Computed values

formula  system  functional  remark  adsorption energy E_ads (negative = exothermic) [eV]
2-dimethylaminoethanol adsorbed on α-cristobalite SiO2(101) with 4.9 single silanols per nm²  coverage 0.61 per nm², intact  rev-vdW-DF2//r2SCAN+rVV10  the same calculation in r2SCAN+rVV10 missed its lab check  -1.15